{"formula": "Mo8P5 on top of β-Ga2O3(001)", "xc": "r2SCAN with HSE06 band edges", "remark": "this method failed its lab check", "electron barrier height [eV]": 0.52, "hole barrier height [eV]": 3.66}
{"formula": "cubic PdCu3(111)/tetragonal Cu2HgSiTe4(001) interface", "xc": "r2SCAN+rVV10", "smallest cross-interface atomic separation [Å]": 2.37, "interface dipole [eV]": 0.84}
{"formula": "SiGe (71.875% Ge)–SiGe (3.125% Ge) heterointerface grown on Si0.75Ge0.25(001)", "xc": "HSE06 + spin-orbit coupling", "ΔEc (Si0.96875Ge0.03125 relative to Si0.28125Ge0.71875) [eV]": -0.396, "ΔEv (Si0.28125Ge0.71875 relative to Si0.96875Ge0.03125) [eV]": 0.616, "calculated band gap Eg of Si0.28125Ge0.71875 [eV]": 0.750, "calculated band gap Eg of Si0.96875Ge0.03125 [eV]": 0.970}
{"formula": "cubic CuBr(100)/rhombohedral La4Ti3O12(10-14) heterojunction", "xc": "r2SCAN+rVV10 with HSE06 band edges", "ΔEv (CuBr relative to La4Ti3O12) [eV]": 2.02, "ΔEc (CuBr relative to La4Ti3O12) [eV]": -0.29}
{"formula": "Mo0.5W0.5S2/MoSe2 vdW heterojunction", "xc": "HSE06 with r2SCAN's spin-orbit shift", "calculated band gap Eg of MoSe2 [eV]": 1.795, "calculated band gap Eg of Mo0.5W0.5S2 [eV]": 2.051}
{"formula": "rhombohedral AlF3(01-12)/orthorhombic Ge2ON2(010) heterojunction", "xc": "r2SCAN+rVV10 with HSE06 band edges", "ΔEv (AlF3 relative to Ge2ON2) [eV]": -3.47, "ΔEc (AlF3 relative to Ge2ON2) [eV]": 2.82}
{"formula": "Cd on top of GaAs(001)", "xc": "DFT (r2SCAN)", "interface energy per unit area [J/m2]": 0.58}
{"formula": "ZrC on AlP(001)", "xc": "DFT (r2SCAN)", "interface energy per unit area [J/m2]": 0.49}